Calculated properties

We ran r2SCAN meta-GGA on Ga₂Co₂Ge in P-3m1, trigonal and found that its net magnetic moment is 0.00 μB/atom. When ScCrF5 in P4/nmm is calculated with r2SCAN+U, the net magnetic moment is 0.00 μB/atom. When AlB₈ in P-1, triclinic is calculated with r2SCAN meta-GGA, the net magnetic moment is 0.00 μB/atom. When TiMn3RuP4 in P21/m is calculated with r2SCAN+rVV10 (remark: the magnetic order is undecided), the net magnetic moment is 0.00 μB/atom.